Computed values

NaLiGa2Cl8 (I-4m2) was studied in r2SCAN + SOC, where its SOC-corrected r2SCAN band gap equals 4.83 eV.
Within r2SCAN + SOC, Nb12O29(SeO4) (#5) is found to have a SOC-corrected r2SCAN band gap of 2.51 eV.
InAl3As4 (#215) was studied in r2SCAN + SOC, where its SOC-corrected r2SCAN band gap equals 1.77 eV.
NH4LiBeF4 (#33) was studied in r2SCAN + SOC, where its SOC-corrected r2SCAN band gap equals 7.65 eV.
KLa2AgS4 (Cmcm) was studied in r2SCAN + SOC, where its SOC-corrected r2SCAN band gap equals 1.82 eV.
CsRh2F7 (C2/c) was studied in r2SCAN + SOC, where its SOC-corrected r2SCAN band gap equals 1.31 eV.
Na8CeO6 (R-3) was studied in r2SCAN + SOC, where its SOC-corrected r2SCAN band gap equals 2.62 eV.
Within r2SCAN + SOC, LiPbYS3 (#12) is found to have a SOC-corrected r2SCAN band gap of 1.79 eV.
Within r2SCAN + SOC, Rb3SiS3 (#12) is found to have a SOC-corrected r2SCAN band gap of 3.25 eV.
Sn2GeF8 (C2/m) was studied in r2SCAN + SOC, where its SOC-corrected r2SCAN band gap equals 4.16 eV.
Within r2SCAN + SOC, Ca2YAgS4 (P2/m) is found to have a SOC-corrected r2SCAN band gap of 1.28 eV.
rubidium hexafluorophosphate (RbPF6) (#166) was studied in r2SCAN + SOC, where its SOC-corrected r2SCAN band gap equals 8.51 eV.
Within r2SCAN + SOC, CuGe12Si16P3 (#1) is found to have a SOC-corrected r2SCAN band gap of 0.24 eV.
Within r2SCAN + SOC, Cd3(C4O4)2(OH)2 (#12) is found to have a SOC-corrected r2SCAN band gap of 2.41 eV.
C4H10AuO2PSe2 (Iba2) was studied in r2SCAN + SOC, where its SOC-corrected r2SCAN band gap equals 1.80 eV.
Within r2SCAN + SOC, FrHg3Cl7 (#12) is found to have a SOC-corrected r2SCAN band gap of 2.60 eV.